First-principles data

Formula & Case & Theory & Remark & Zr 3d5/2 BE (vs. E$_{vac}$ of the adsorbate-free surface, one-point calibration to experiment) [eV] \\
\hline
pristine monoclinic ZrO$_2$(-111) & surface Zr atom (bonded to 6 O, and to P of the adsorbate; 1.1 Å below the adsorbate-free surface's top heavy atom) beside intact adsorbed PH3, surface coverage 0.75 nm⁻² & HSE06 ΔSCF on r2SCAN+rVV10 geometries & its lab check passed, but had no case like this; its calibration, in a metal, may not carry over; less sure for a transition metal in a compound & 186.89 \\
SiO$_2$(101) (α-cristobalite, 4.9 F nm⁻²) & Zr atom (in C6H18N3Zr; bonded to 3 N, and to F and O of the surface) of reacted Zr(NMe2)4 (split into C6H18FN3Zr (with F from the slab, on O and Si) and C2H6N (on Si)), surface coverage 0.61 nm⁻² & r2SCAN ΔSCF on r2SCAN+rVV10 geometries & its lab check passed, but had no case like this; its calibration, in a metal, may not carry over; other products may be lower; less sure for a transition metal in a compound & 187.51 \\
F/Si(100)-(2×1) (1 ML, one F per dimer atom) & Zr atom (bonded to 4 Cl, and to 2 F of the surface) of intact adsorbed ZrCl4, surface coverage 0.85 nm⁻² & r2SCAN ΔSCF on r2SCAN+rVV10 geometries & its lab check passed, but had no case like this; its calibration, in a metal, may not carry over; at best metastable, as a reacted form is lower; less sure, as electrons probably drifted into a level that the hole pulls down; less sure for a transition metal in a compound & 188.37 \\
fluorinated (001)-oriented m-HfO$_2$ slab with 7.6 bridge-bonded F atoms per nm² & Zr atom (bonded to 4 Cl, and to O and F of the surface) of intact adsorbed ZrCl4, surface coverage 0.95 nm⁻² & r2SCAN ΔSCF on r2SCAN+rVV10 geometries & its lab check passed, but had no case like this; one of several forms of this termination; the surface is metastable, as it has a lower form; its calibration, in a metal, may not carry over; less sure for a transition metal in a compound & 188.23 \\